Compound, Case, Method, Remark, Log10 of the rate constant of the reaction from the adsorbed state in s⁻¹ (250 °C)
amorphous HfO2 with 6.7 OH per nm², "reaction O-H* + Hf(MeCp)2Me2 → O-Hf(MeCp)Me2* + MeCpH (Hf(MeCp)2Me2 = dimethylbis(methylcyclopentadienyl)hafnium) at a full inhibitor layer of acetylacetone (enol) (bound by Hacac + OH* → C5H7O2* + H2O; 3.3 per nm²), less one molecule per cell,, 1.19 nm² cell, gas at 10 Pa", transition-state theory on HSE06-D3(BJ)//r2SCAN+rVV10, "not checked against measurements; from a constrained structure, not a true saddle; one patch of a glass that a learned potential made; with estimated vibrations", -26.2